Simulation summary

[HSE12s+SOC] YNi2Al2 [#139], (100) face, 7.9 Å slab: calculated VBM–CBM gap = 0.00 eV
[hybrid DFT (HSE06)] TiPdPb [#216]: calculated widest band gap in the vicinity of the Fermi level = 0.597 eV, calculated E_gap (HOMO-LUMO) = 0.597 eV
[rev-vdW-DF2] Ti4IrRh [#123], (110) face, 8.6 Å slab: work function = 4.27 eV
[DFT (r2SCAN)] BaBi3 [#221], (111) face, 5.8 Å slab: calculated VBM–CBM gap = 0.00 eV
[DFT (r2SCAN)] MgBeZn2O4 [#121], neutral Be antisite on the Mg site (Be_Mg), 40-atom supercell, elemental reference states: E_form = 0.60 eV
[hybrid DFT (HSE06)] lithium niobite [#194], Ni atom occupying a Li lattice site (Ni_Li), site fraction 1/8 (remark: doubtful: it includes the strain energy of another functional's geometry): energy of substitution = 3.74 eV
[hybrid DFT (HSE06)] Sc6Ga2N [#225], Hg atom occupying a Ga lattice site (Hg_Ga), site fraction 1/8: energy of substitution = -0.04 eV
[DFT (r2SCAN)] La2PTe [#166], S atom occupying a Te lattice site (S_Te), site fraction 1/7: cell length a = 4.361 Å, cell length c = 22.10 Å, average distance from the dopant site to its 6 nearest neighbors = 3.148 Å, relative variation of the volume per atom = -1.814 %
[DFT (r2SCAN)] LiTcF6 [#225], neutral Tc antisite on the Li site (Tc_Li), supercell of 32 atoms: average outward relaxation of the first-neighbor shell around the defect = -0.062 Å, largest displacement of a host atom = 0.062 Å
[HSEsol] ordered MgSe0.75S0.25 [#160]: volume = 31.3 Å^3/atom
[DFT-PBEsol] MnAg3S4 [#121], (100) face, 11.2 Å slab: net magnetization = 0.25 μ_B/atom
[MACE-MPA-0 (machine-learned potential)] ScIr2In [#123], neutral Sc vacancy (V_Sc), 32-atom supercell, elemental reference states: E_form = 4.34 eV
[hybrid DFT (HSE06)] langasite-type Pb3Mn3P2TeO14, neutral Pb vacancy (V_Pb), 46-atom supercell, elemental reference states (remark: not the ground state): E_form = 3.23 eV
[BEEF-vdW] C15 PuPt2: density of electronic states g(E) within roughly 0.4 eV on either side of the Fermi level = 2.179 states/eV per atom, degree of spin polarisation around EF = 77.14 %, maximum site-projected spin moment = 5.277 μB
[hybrid DFT (HSE06)] Pd5CuAl6 [#10], neutral O in an interstitial position (O_i), 24-atom supercell, elemental reference states (remark: doubtful: it includes the strain energy of another functional's geometry): E_form = -1.12 eV
[MACE-MPA-0 (machine-learned potential)] praseodymium cuprate [#139], (100) face, 3.9 Å slab: surface energy γ = 0.94 J/m2